aqueous Si–N cleavage of the Si(NHSiH$_3$)$_2$(NH$_2$)-NH$_2$ cluster model of SiN_x with water as the reactant and H$_3$PO$_4$ as the promoter, 3 further explicit waters, etchant at 1 mol/L, associative path; PBE0-D3(BJ)/SMD//B3LYP-D4 (remark: this method missed its lab check; another of the molecules may react from a side branch more easily; ωB97M-V's Si-N barriers are far below those from measured etch rates); Gibbs free energy of activation ΔG‡ at 25 °C for the greatest climb from the reactants or any previously reached minimum 51.2 kJ/mol; base-10 logarithm of the per-bond Eyring rate in s⁻¹ at 25 °C and an etchant concentration of 1 mol L⁻¹ 3.8